Calculated properties

- aqueous conversion of [Zn(C2H3O2)3(H2O)3]⁻ (octahedral, singlet, ligand bound by 3 carboxyl O) to [Zn(C2H3O2)3]⁻ (octahedral, singlet, ligand bound by 6 carboxyl O), balanced by liquid water; ligand, in any protonation state: acetate: ωB97M-V/SMD//B3LYP-D4 with no outer waters (remark: not checked against measurements) standard free energy change ΔG° at 25 °C -18.0 kJ/mol
- the aqueous conversion of [La(C6H4O2)(OH)(H2O)4] (pentagonal bipyramidal, singlet, ligand bound by 2 phenolic O) to [La(C6H4O2)(OH)(H2O)5] (dodecahedral, singlet, ligand bound by 2 phenolic O), balanced by liquid water; ligand, in any protonation state: catecholate: ωB97M-V/SMD//B3LYP-D4 with 12 explicit outer waters and a learned potential's vibrations (remark: not checked against measurements; unsure by about 10 kJ/mol) standard free energy change ΔG° at 25 °C 5.0 kJ/mol
- aqueous conversion of [WO2(H3SiO4)2(OH)]⁻ (distorted trigonal bipyramidal, singlet, ligand bound by 2 O, protonated at O ×6) to [WO2(H2SiO4)(H3SiO4)(H2O)]⁻ (octahedral, singlet, ligand bound by 3 O, protonated at O ×5), balanced by liquid water; ligand, in any protonation state: silicate: LC-ωPBE-D3(BJ)/SMD//B3LYP-D4 with no outer waters (remark: not checked against measurements) standard free energy change ΔG° at 25 °C 14.3 kJ/mol
- aqueous conversion of [Sr(C4H5O6)(H2O)7]⁺ (dodecahedral, singlet, ligand bound by 1 carboxyl O, protonated at alcohol O ×2 and carboxyl O) to [Sr(C4H5O6)(H2O)5]⁺ (dodecahedral, singlet, ligand bound by 2 alcohol OH and 1 carboxyl O, protonated at carboxyl O and coordinated alcohol O ×2), balanced by liquid water; ligand, in any protonation state: L-tartrate: r2SCAN-D4/SMD//B3LYP-D4 with no outer waters (remark: not checked against measurements) standard free energy change ΔG° at 25 °C 14.7 kJ/mol
- aqueous conversion of [Fe(C6H4O2)(OH)(H2O)2]⁻ (distorted trigonal bipyramidal, quintet, ligand bound by 2 phenolic O) to [Fe(C6H4O2)(OH)(H2O)]⁻ (tetrahedral, quintet, ligand bound by 2 phenolic O), balanced by liquid water; ligand, in any protonation state: catecholate: ωB97M-V/SMD//B3LYP-D4 with no outer waters (remark: not checked against measurements) standard free energy change ΔG° at 25 °C 1.1 kJ/mol
- the aqueous conversion of [Ru(C10H13N2O8)(H2O)] (octahedral, doublet, ligand bound by 2 amine N and 3 carboxyl O, protonated at carboxyl O) to [Ru(C10H13N2O8)] (octahedral, doublet, ligand bound by 2 amine N and 4 carboxyl O, protonated at carboxyl O), balanced by liquid water; ligand, in any protonation state: ethylenediaminetetraacetate: PBE0-D3(BJ)/SMD//B3LYP-D4 with no outer waters (remark: not checked against measurements) standard free energy change ΔG° at 25 °C 12.6 kJ/mol
- aqueous conversion of [Ce(NCS)(H2O)7]²⁺ (square antiprismatic, doublet, ligand bound by 1 N) to [Ce(NCS)(H2O)8]²⁺ (capped square antiprismatic, doublet, ligand bound by 1 N), balanced by liquid water; ligand, in any protonation state: thiocyanate: ωB97M-V/SMD//B3LYP-D4 with 12 explicit outer waters and a learned potential's vibrations (remark: not checked against measurements; unsure by about 10 kJ/mol) standard free energy change ΔG° at 25 °C 18.0 kJ/mol
- aqueous conversion of [Ce(C4H4O6)(OH)(H2O)5] (distorted pentagonal bipyramidal, doublet, ligand bound by 1 carboxyl O, protonated at alcohol O ×2) to [Ce(C4H4O6)(OH)(H2O)3] (pentagonal bipyramidal, doublet, ligand bound by 1 alcohol OH and 2 carboxyl O, protonated at alcohol O and coordinated alcohol O), balanced by liquid water; ligand, in any protonation state: L-tartrate: ωB97M-V/SMD//B3LYP-D4 with no outer waters (remark: not checked against measurements) standard free energy change ΔG° at 25 °C -9.4 kJ/mol
- the aqueous conversion of [Hg(NO3)2(H2O)4] (distorted octahedral, singlet, ligand bound by 2 O) to [Hg(NO3)2(H2O)2] (seesaw, singlet, ligand bound by 2 O), balanced by liquid water; ligand, in any protonation state: nitrate: PBE0-D3(BJ)/SMD//B3LYP-D4 with no outer waters (remark: not checked against measurements) standard free energy change ΔG° at 25 °C -16.4 kJ/mol
- the aqueous conversion of [Sn(H3SiO4)(OH)(H2O)2] (seesaw, singlet, ligand bound by 1 O, protonated at O ×3) to [Sn(H4SiO4)(OH)2(H2O)] (seesaw, singlet, ligand bound by 1 OH, protonated at O ×3 and coordinated O), balanced by liquid water; ligand, in any protonation state: silicate: r2SCAN-D4/SMD//B3LYP-D4 with no outer waters (remark: not checked against measurements) standard free energy change ΔG° at 25 °C 14.4 kJ/mol
- aqueous conversion of [Mn(C2H4NO2)2(H2O)2] (distorted octahedral, sextet, ligand bound by 2 amine N and 2 carboxyl O) to [Mn(C2H4NO2)2(H2O)] (trigonal bipyramidal, sextet, ligand bound by 2 amine N and 2 carboxyl O), balanced by liquid water; ligand, in any protonation state: glycinate: ωB97M-V/SMD//B3LYP-D4 with no outer waters (remark: not checked against measurements) standard free energy change ΔG° at 25 °C 7.1 kJ/mol
- aqueous conversion of [Zn(C6H5N3)2(H2O)4]²⁺ (octahedral, singlet, ligand bound by 2 ring N, protonated at ring N ×2) to [Zn(C6H5N3)2(H2O)2]²⁺ (tetrahedral, singlet, ligand bound by 2 ring N, protonated at ring N ×2), balanced by liquid water; ligand, in any protonation state: benzotriazole: ωB97M-V/SMD//B3LYP-D4 with no outer waters (remark: not checked against measurements) standard free energy change ΔG° at 25 °C 17.5 kJ/mol